First-principles data

MnLiF4 [P21/c], (010) slab, film thickness 9.3 Å / HSEsol / electron affinity: 5.2 eV
WN2 [P6422], (10-11) slab, film thickness 15.8 Å / r²SCAN / electron affinity: 4.9 eV
Hg2SeTe [Pmn21], (100) slab, film thickness 13.4 Å / HSE06 / electron affinity: 4.5 eV
RbTl2F7 [Cmmm], (100) surface, 10.3 Å film / N12 / electron affinity: 6.2 eV
HgCdMgS3, (010)-oriented slab, thickness ≈ 8 Å, indexed as {100} in the underlying tetragonal cell, Te substituted for the outermost S / HISS / electron affinity: 3.6 eV
anticotunnite Li2O, (010) slab, film thickness 7.7 Å / HSE12s / electron affinity: 1.0 eV
Al2BAs3 [Imm2], (010) slab, film thickness 11.4 Å / LDA / electron affinity: 4.0 eV
HfSTe [P3m1], isolated sheet, 2-layer / r2SCAN+D3(BJ) / electron affinity: 4.7 eV
BeH2 [I-42d], (110) slab, film thickness 8.3 Å / PBEsol+D3 / electron affinity: 3.9 eV
Fe2P2O7 [C2/m], (010) surface, 8.0 Å film / r²SCAN / electron affinity: 3.6 eV
VTeSe4 [P-1], isolated sheet, 1 layer thick / r2SCAN+rVV10 / electron affinity: 5.0 eV
Ga5InTeSe5 [Cm], isolated sheet, 2-layer / PBEsol+D3 (remark: doubtful) / electron affinity: 3.9 eV